DFT results

Cu in Fm-3m, cubic, (100) cleavage through a layer of interstitial B, Γ_B = 3.92 nm⁻² (1 per 4 primitive 2D cells), cell charge q = 0, cleaved between atomic planes spaced by 1.79 Å by RPBE on rescaled r²SCAN geometries (remark: not checked against measurements) → change in the relaxed work of separation per B atom (its segregation energy from the crystal to the new surface, negative if it embrittles) -0.60 eV, relative change in the relaxed work of separation (from the pure crystal's) -14.4 %, relaxed work of separation (both faces together) 2.13 J/m²